Computed values

Within HSE06 on r²SCAN geometries, an O atom (bonded to 2 In and 1 Zn; 3.11 Å from the defect) at an O vacancy (charge +2; the missing O was bonded to 2 In and 2 Zn; nearest metals In at 2.0 Å, Zn at 2.4 Å, In at 2.7 Å, Zn at 2.8 Å and In at 3.4 Å) in a-In–Ga–Zn–O with cation ratio In:Ga:Zn = 4:1:1 (remark: such values missed their lab check; a learned potential made the glass; includes a lasting rearrangement of the glass) is found to have a quadrupole coupling C_Q of ¹⁷O of 6.92 MHz.

The reaction Mo(cht)(CO)3 → Mo(cht)(CO)2* + CO* (Mo(cht)(CO)3 = tricarbonyl(cycloheptatriene)molybdenum) at a full inhibitor layer of bis(dimethylamino)dimethylsilane (bound by SiMe2(NMe2)2 → SiC6H17N2* + ½ H2; 2.0 per nm²) on Mo(110) (clean surface) (supercell area 1.54 nm², p_gas = 10 Pa) was studied in transition-state theory on optB88-vdW//r²SCAN+rVV10 (remark: not checked against measurements; from a constrained structure, not a true saddle; the inhibitors move aside, over an unknown barrier; the rate leaves out the wait in a deeper state, so may be far too fast; the top may be a constrained point on the way into the layer; with estimated vibrations), where its Arrhenius activation energy of the reaction from the adsorbed state (250 °C) equals 0.95 eV, its log10 of the rate constant of the reaction from the adsorbed state in s⁻¹ (250 °C) equals 1.5, its log10 of the reverse rate constant in s⁻¹ (250 °C) equals -14.7 and its log10 of the reaction probability per collision (250 °C) equals -9.4.

Vacancy-assisted nickel migration in TiB2 [No. 191] (substitutional on the Ti site, paired with V_Ti) was studied in PBEsol on r²SCAN geometries (remark: the same calculation in r2SCAN missed its lab check; may not be converged with the cell's size; an upper bound), where its activation energy of diffusion at a fixed vacancy concentration equals 4.82 eV.

Within HSE06+rVV10 on r²SCAN+rVV10 geometries, one Mg atom on free-standing monolayer h-BN with a single B vacancy whose 3 rim atoms are replaced by O (where it lands, in a periodic sheet of 71 atoms) is found to have a highest filled level relative to the vacuum (on the atom's side) of -4.73 eV and a lowest empty level relative to the vacuum (on the atom's side) of -1.24 eV.

Within r²SCAN+rVV10, MoO2Cl2 adsorbed on TiN(111), with a full layer of O in the places of the next N, and H on one O in three (0.93 nm² cell) (remark: not checked against measurements; crowded by its periodic images; the adsorbed molecule is an ion) is found to have a molecular adsorption energy (negative if bound) of -1.23 eV.

thermal ALD of RhAl on Al/Rh-terminated RhAl(110) from RhF6, then Al(CH3CH(CH2)CH3)3 (doses: 10 Pa for 2 s then 100 Pa for 10 s, with 5 s purges) was studied in a mean-field microkinetic model on rev-vdW-DF2 (worse than guessing on published processes) (remark: this model missed its lab check; saturation is unsure, as dense layers rebuild the surface; no growth of RhAl, with solid C favoured; that may be false, as this functional puts deposition too far uphill; the co-reactant alone keeps depositing its own metal), where its net Al growth per cycle (400 °C) equals 0.00 atoms/nm² and its net Rh growth per cycle (400 °C) equals 0.00 atoms/nm².

An yttrium substitutional on silicon in β-Si3N4 (charge -2, spin 1/2, about Cs symmetry, nucleus: Si with 4 N at 1.71 to 1.74 Å, 4.63 Å from the atom with the most spin) was studied in hybrid DFT (HSE06) (remark: this charge is never the stable one; the isotropic part lacks core polarization), where its principal ²⁹Si hyperfine value (smallest in size) equals -93.6 MHz, its principal ²⁹Si hyperfine value (middle in size) equals -94.1 MHz and its principal ²⁹Si hyperfine value (largest in size) equals -109 MHz.

Within DFT (r2SCAN), an O atom (bonded to 2 In and 1 Ga at 1.78 to 2.09 Å) in a-InGaZnO4 (cooling rate 270 K/ps) (quenched structure 7, no defects) (remark: such values missed their lab check; a learned potential made the glass) is found to have a quadrupole coupling C_Q of ¹⁷O of 5.67 MHz and a field-gradient asymmetry η of 0.26.

CHCHCHCCO(ads) → CHCHCH(ads) + CCO(ads) on Cu(111) was studied in harmonic transition-state theory on r²SCAN+rVV10//rev-vdW-DF2 (remark: the same calculation in rev-vdW-DF2 missed its lab check on barriers), where its log10 of the forward rate constant in s⁻¹ (200 °C) equals 4.8, its log10 of the forward rate constant in s⁻¹ (300 °C) equals 6.2, its log10 of the forward rate constant in s⁻¹ (400 °C) equals 7.2 and its log10 of the backward rate constant in s⁻¹ (300 °C, per site at unit coverages) equals 6.3.

La3Li4Ge4 [No. 71] (relaxed using the r2SCAN functional, a the shortest axis and c the longest) was studied in r²SCAN + spin-orbit coupling + Boltzmann transport with a constant mean free path (remark: not checked against measurements), where its transverse orbital magnetoresistance Δρ/ρ (averaged over three axes, with field times mean free path at 100 T nm) equals 2.5 %, its transverse orbital magnetoresistance Δρ/ρ (averaged over three axes, with field times mean free path at 1000 T nm) equals 58 %, its longitudinal orbital magnetoresistance Δρ/ρ (averaged over three axes, with field times mean free path at 100 T nm) equals 0.86 % and its longitudinal orbital magnetoresistance Δρ/ρ (averaged over three axes, with field times mean free path at 1000 T nm) equals 16 %.

Within HSE06 on r²SCAN geometries, an In atom (bonded to 5 O; 3.27 Å from the defect) at interstitial H (charge -1; as H on metal; nearest metals In at 1.8 Å, In at 2.0 Å, Ga at 3.2 Å, In at 3.3 Å and Zn at 3.5 Å) in a-In–Ga–Zn–O with cation ratio In:Ga:Zn = 10:1:1 (remark: such values missed their lab check, which had only other elements; a learned potential made the glass; usually not the lowest form at this charge) is found to have a quadrupole coupling C_Q of ¹¹⁵In of 199 MHz.

Within r²SCAN+rVV10, Hf(MeCp)2Me(OMe) adsorbed on hydroxylated α-Al2O3(0001), with 15.3 bridging OH per nm² (non-dissociative adsorption, θ = 0.73 nm⁻²) (remark: not checked against measurements) is found to have an adsorption energy (negative if bound) of -1.04 eV.

the gas-phase ligand exchange Si(CH3)3(N(CH3)2) + Al(CH3)3 → Si(CH3)4 + Al(N(CH3)2)(CH3)2 was studied in PBE0-D3(BJ)//ωB97X-D3(BJ) (remark: not checked against measurements), where its reaction enthalpy at 298 K equals -42.8 kJ/mol.

the reaction tmm* + O* → CH2C(CH)CH2* + OH* on Ru(0001) (tmm: trimethylenemethane) was studied in optB88-vdW//rev-vdW-DF2 (remark: not checked against measurements), where its reaction energy (each species adsorbed separately) equals 1.04 eV.

the gas-phase reaction Hf(MeCp)2(CH3)2 + SiH3NHSiH3 → Hf(N(SiH3)2)(MeCp)2(CH3) + CH4 (second reactant: a molecular model of an imide bridge; surface modeled: silicon nitride) was studied in transition-state theory with Eckart tunneling on r²SCAN-D4//ωB97X-D3(BJ) (remark: not checked against measurements), where its log10 of the rate constant in cm³ molecule⁻¹ s⁻¹ (100 °C, high-pressure limit) equals -25.0, its log10 of the rate constant in cm³ molecule⁻¹ s⁻¹ (200 °C, high-pressure limit) equals -23.5, its log10 of the rate constant in cm³ molecule⁻¹ s⁻¹ (300 °C, high-pressure limit) equals -22.4 and its log10 of the rate constant in cm³ molecule⁻¹ s⁻¹ (400 °C, high-pressure limit) equals -21.6.

the gas-phase reaction SiMe3(NSi2H6) → SiMe3 + NSi2H6 (NSi2H6: disilylamido) was studied in a collision-limit estimate on r²SCAN-D4//PBE0-D3(BJ) (remark: not checked against measurements), where its log10 of an upper bound on the high-pressure rate constant in s⁻¹ (200 °C) equals -29.5, its log10 of an upper bound on the high-pressure rate constant in s⁻¹ (300 °C) equals -20.9 and its log10 of an upper bound on the high-pressure rate constant in s⁻¹ (400 °C) equals -14.9.

Within DFT (r2SCAN), an additional C atom in a-Ta36Si14N50 (in one cell, at the highest saddle of the easiest endless path, with nearby atoms Si 1.84, Ta 2.03, Ta 2.11, Ta 2.37 Å away) (remark: a learned potential made the glass; no mode is imaginary here, as the unstable one also moves the host) is found to have a vibrational frequency of C in the fixed host (lowest of three modes) of 245 cm⁻¹, a vibrational frequency of C in the fixed host (middle of three modes) of 652 cm⁻¹ and a vibrational frequency of C in the fixed host (highest of three modes) of 756 cm⁻¹.

Within r²SCAN + a Boltzmann size-effect model, CuAu-type InMg ((101) surface orientation, [010] transport direction, no grain boundaries, purely diffuse surface scattering) (remark: not checked against measurements; its bulk resistivity comes from a calculation that missed its lab check) is found to have a square-wire resistivity at 295 K (5 nm wide) of 14.2 μΩ cm, a square-wire resistivity at 295 K (10 nm wide) of 9.55 μΩ cm and a square-wire resistivity at 295 K (20 nm wide) of 7.23 μΩ cm.

HCHO adsorbed on tetragonal MoSi2(110) with mixed Mo/Si termination was studied in detailed balance with unit sticking on RPBE//rev-vdW-DF2 (remark: the same calculation in rev-vdW-DF2 missed its lab check on binding energies), where its log10 of the desorption rate constant in s⁻¹ (200 °C) equals 6.9, its log10 of the desorption rate constant in s⁻¹ (300 °C) equals 8.8 and its log10 of the desorption rate constant in s⁻¹ (400 °C) equals 10.0.

gaseous Os(OH)2 (name: dihydroxoosmium) was studied in ωB97M-V without VV10//ωB97X-D3(BJ) (remark: a ground state's spin is unsure), where its dipole moment equals 0.73 D.

antipolar orthorhombic Pbca Hf0.5Zr0.5O2 with cation fractions of 3.12% aluminum and 3.12% tantalum (σ = 0, single SQS configuration, Hf15Zr15AlTaO64) was studied in r²SCAN+rVV10 (remark: not checked against measurements), where its energy relative to the polar Pca21 phase equals -10.8 meV per formula unit.

gaseous MoCl2(NCMe)⁻ (quartet, anion of: (acetonitrile)dichloromolybdenum) was studied in ωB97X-D3(BJ) (remark: a ground state's spin is unsure), where its Hirshfeld charge on the Mo atom equals 0.36 e, its Hirshfeld charge on each Cl atom equals -0.43 e, its Hirshfeld charge on the acetonitrile ligand equals -0.50 e, its Hirshfeld spin population on the Mo atom equals 2.65, its Hirshfeld spin population on each Cl atom equals 0.12 and its Hirshfeld spin population on the acetonitrile ligand equals 0.10.

The reaction GeH3* + H* → GeH2* + H2(g) (elimination from an adsorbed fragment; the group's H leaves with the other site's H) at the two atoms of one dimer (Ge-GeH3 and Ge-H) on otherwise H-covered Si(001)-2×1 (2.36 nm² cell) was studied in r²SCAN+rVV10 (remark: not checked against measurements), where its reaction energy (to the separated products, at the best site found) equals 1.10 eV.

Within r²SCAN-D4//ωB97X-D3(BJ), the silyl-transfer reaction Zn(C2H5)2 + SiH2Cl2 → Zn(SiHCl2)(C2H5) + C2H6 in the gas phase (remark: not checked against measurements) is found to have a reaction enthalpy at 298 K of -50.8 kJ/mol.